Compound  Case  Functional  Remark  Result
a 6-atom In cluster on W(110)  lowest form found, unreacted with the surface  RPBE  the same calculation in r2SCAN+rVV10 missed its lab check; a larger cell may hold a lower, longer shape  binding energy per atom relative to isolated adatoms (positive = bound) 0.15 eV; energy cost of splitting off one atom as an isolated adatom 0.19 eV; binding energy per atom relative to free atoms (positive = bound) 2.71 eV; dissociation energy into adsorbed 4-atom and 2-atom clusters 0.26 eV; dissociation energy into adsorbed 3-atom and 3-atom clusters 0.33 eV
reaction Al(CH3)2(Cp)* → Al(CH3)2* + (Cp)* on Al/Ni-terminated NiAl(110)  -  rev-vdW-DF2  this method missed its lab check; no saddle was found on the path  maximum energy along the proposed reaction path, relative to the adsorbed reactant 0.05 eV; apparent activation energy along the proposed path, relative to the reactant in the gas phase -1.21 eV
amorphous Si2N2O slab bearing NH2 (1.7 nm⁻²), OH (3.4 nm⁻²) and NH (3.4 nm⁻²)  tricarbonyl(trimethylenemethane)ruthenium adsorbed, 1.18 nm² supercell  HSE06-D3(BJ)//r2SCAN+rVV10  not checked against measurements; one patch of a glass that a learned potential made; the slab has a lower form  energy change on adsorption of the intact molecule (negative if bound) -0.79 eV
amorphous oxide of In and Zn in the atomic ratio 1:2  Zn atom (bonded to 5 O; to 4 O without the defect; 3.62 Å from the defect) at an O vacancy (charge 0; the missing O was bonded to 2 In and 3 Zn; nearest metals Zn at 2.0 Å, In at 2.0 Å, Zn at 2.1 Å, In at 2.2 Å and Zn at 2.5 Å)  HSE06 on r2SCAN geometries  such values missed their lab check; a learned potential made the glass; it may ionize in a larger cell  electric quadrupole interaction constant C_Q(⁶⁷Zn) -11.9 MHz
the reaction AlH(CH2CHCH2)* → Al(CH2CHCH2)* + H* on Al/Rh-terminated RhAl(110)  -  RPBE//rev-vdW-DF2  this method puts whole depositions too far uphill  reaction energy with each species adsorbed separately -0.06 eV
amorphous InGaZnO4 generated with a cooling rate of 270 K/ps  Ga atom (bonded to 4 O; to 5 O without the defect; 3.12 Å from the defect) at an O vacancy (charge +2; the missing O was bonded to 1 In, 1 Ga and 1 Zn; nearest metals Zn at 2.1 Å, In at 2.5 Å, Ga at 3.0 Å, Ga at 3.1 Å and Ga at 3.5 Å)  HSE06 on r2SCAN geometries  such values missed their lab check; a learned potential made the glass; the sign means little, as η is near 1  ⁷¹Ga C_Q -20.4 MHz
monoclinic HfO2  Sn_Hf–O_i complex, charge -2, atom: Hf with 8 O at 2.05 to 2.37 Å, 2.1 Å from the defect  DFT (r2SCAN)  -  ground-state Bader charge of Hf 2.62 e; change in Hf Bader charge relative to the perfect crystal -0.03 e
β-Si3N4  point defect V_N, 3-fold Si-coordinated N site, mean distance 1.74 Å, total magnetic moment 1 μB for q = -2 and 0 μB for q = -3  HISS  -  mass-weighted structural difference ΔQ = (Σ mi ΔR_i²)^½ between charge states -2 and -3 1.65 amu^½ Å; maximum atomic displacement between charge states -2 and -3 0.16 Å
clean (110) surface of molybdenum  reaction Si(nBu)(OH)3 → Si(nBu)(OH)2* + OH* (Si(nBu)(OH)3 = butyltrihydroxysilane), 1.12 nm² supercell  rev-vdW-DF2//r2SCAN+rVV10  not checked against measurements  energy of the adsorbed products relative to the separated reactants, with surface annealing -2.28 eV
2×1 (001) face of Si with hydrogen on the spectator sites and one dimer made up of the first atom and one C atom  reaction Cl* + H* → HCl(g) (recombinative desorption) at neighbouring atoms of two dimers in one row (Si-Cl and Si-H), 2.36 nm² surface cell  transition-state theory on r2SCAN+rVV10  this method missed its lab check on barriers; a state with two lone dangling bonds may have a lower, spin-polarized form; the saddle may be that of another motion  log10 of the rate constant in s⁻¹ at 400 °C -9.2; log10 of the rate constant in s⁻¹ at 600 °C -3.6; log10 of the rate constant in s⁻¹ at 800 °C -0.1; log10 of the rate constant in s⁻¹ at 1000 °C 2.3
reaction AlH2(N(CH3)2)* → AlH2* + N(CH3)2* on Al-terminated θ-CuAl2(001)  -  rev-vdW-DF2  this method puts whole depositions too far uphill  reaction energy with each species adsorbed separately 0.42 eV
gaseous CHF2CHF  name: 1,2,2-trifluoroethyl radical  binary-encounter-Bethe (BEB) theory on Hartree-Fock orbitals with an ωB97M-V threshold  not checked against measurements  σ_ion (total, electron impact, 10 eV) 0.00821 Å²; σ_ion (total, electron impact, 12 eV) 0.111 Å²; σ_ion (total, electron impact, 15 eV) 0.263 Å²; σ_ion (total, electron impact, 20 eV) 0.820 Å²; σ_ion (total, electron impact, 30 eV) 2.73 Å²; σ_ion (total, electron impact, 50 eV) 5.05 Å²